Simulation summary

When acetic acid adsorbed on fluorinated monoclinic HfO2(001), with 7.6 bridging F per nm² (coverage 0.95 per nm², intact) is calculated with RPA@PBEsol//r2SCAN+rVV10 (remark: not checked against measurements; one of several forms of this termination; the surface is metastable, as it has a lower form), the adsorption energy E_ads (negative = exothermic) is -1.49 eV.
We ran r2SCAN+rVV10 on 3-hexyne adsorbed on bare W(110) (coverage 0.88 per nm², intact) (remark: this method missed its lab check) and found that its adsorption energy E_ads (negative = exothermic) is -5.03 eV.
When adsorption structure of CH₂F₂ on bare, non-hydroxylated α-Al₂O₃(0001) (coverage 0.73 per nm², intact) is calculated with rev-vdW-DF2//r2SCAN+rVV10 (remark: not checked against measurements), the adsorption energy E_ads (negative = exothermic) is -0.79 eV.
We ran RPBE-D3//r2SCAN+rVV10 on MoF₆ on the Ge(100)-(2×1):Cl surface, one Cl on every dimer atom (coverage 0.78 per nm², intact) (remark: not checked against measurements; the gap nearly closes, so it's sensitive to the cell and method) and found that its adsorption energy E_ads (negative = exothermic) is -0.20 eV.
When HCHO* on F-precovered Ir(111), 13.6 F nm⁻² (1.03 nm² cell) is calculated with r2SCAN+rVV10//rev-vdW-DF2 (remark: the same calculation in rev-vdW-DF2 missed its lab check on clean surfaces), the E_ads (negative if bound) is -2.06 eV.
When HCl adsorbed on AlN(0001), with three F for every four top Al atoms (coverage 1.00 per nm², intact) is calculated with ωB97M-V//r2SCAN+rVV10 (remark: not checked against measurements; the slab has an unscreened polarization field; at best metastable, as a reacted form is lower in r2SCAN+rVV10; a bond of the surface opens), the adsorption energy E_ads (negative = exothermic) is -1.02 eV.
When adsorbed WCl₅ on clean anatase-TiO₂(101) (coverage 0.86 per nm², intact) is calculated with HSE06-D3//r2SCAN+rVV10 (remark: not checked against measurements), the adsorption energy E_ads (negative = exothermic) is -2.53 eV.
We ran HSE06-D3//r2SCAN+rVV10 on CHF₃ on the (0001) face of low-quartz SiO₂ bearing 9.7 geminal silanol groups per nm² (coverage 0.70 per nm², intact) (remark: the same calculation in r2SCAN+rVV10 missed its lab check) and found that its adsorption energy E_ads (negative = exothermic) is -0.19 eV.
When SiCl4 adsorbed on Si(111), with one Cl on each top Si atom (coverage 0.87 per nm², intact) is calculated with rev-vdW-DF2//r2SCAN+rVV10 (remark: not checked against measurements), the adsorption energy E_ads (negative = exothermic) is -0.28 eV.
When MgCp2 adsorbed on 4H-SiC(0001), with one OH on each top Si atom (coverage 1.02 per nm², intact) is calculated with RPBE-D3//r2SCAN+rVV10 (remark: not checked against measurements; an idealized termination), the adsorption energy E_ads (negative = exothermic) is -0.47 eV.
We ran RPBE//rev-vdW-DF2 on NH₃ on (CH₃)₃CN-precovered Mo(110) (1.7 (CH₃)₃CN/nm²) (1.75 nm² cell) (remark: the same calculation in rev-vdW-DF2 missed its lab check on clean surfaces) and found that its E_ads (negative if bound) is -0.63 eV.
When H2S adsorbed on bare Ni(100) (coverage 1.04 per nm², intact) is calculated with rev-vdW-DF2 (remark: the same calculation in r2SCAN+rVV10 missed its lab check; at best metastable, as a reacted form is lower in r2SCAN+rVV10), the adsorption energy E_ads (negative = exothermic) is -1.11 eV.